First-principles data

Task: estimate the r2SCAN+rVV10 result for the band of the bend of OH bonded to two Al and Hf (mixed with the bend of OH bonded to two Al; the highest in wavenumber of 3 such; one mode per cell) at the reacting site after the step O-H* + Hf(OMe)4 → O-Hf(OMe)3* + MeOH on hydroxylated α-Al₂O₃(0001) with a bridging OH density of 15.3 nm⁻² (1.4 nm² surface cell) (remark: not checked against measurements; the product may have lower forms).
Answer: out-of-plane IR intensity per cell 52 km/mol

Q: What does DFT-PBEsol give for the band of the Ge-H stretch of GeH2 bonded to two Si (the higher in wavenumber of 2 such; one mode per cell) at the reacting site before the step Cl* + H* → HCl(g) (with both atoms from the first of two neighbouring top atoms that aren't dimerised (SiH-Cl and GeH-H); each site atom also has an outer H) on otherwise H-terminated Si(001)-2×1 (2.4 nm² surface cell) (remark: not checked against measurements; rough, from few k-points)?
A: The infrared intensity per cell, sum of the two in-plane polarizations is 22 km/mol.